Computed values

monoclinic SnLa$_4$SbTe$_2$ (space group #10)
functional: BEEF-vdW
cell volume per atom: 36 Å3/atom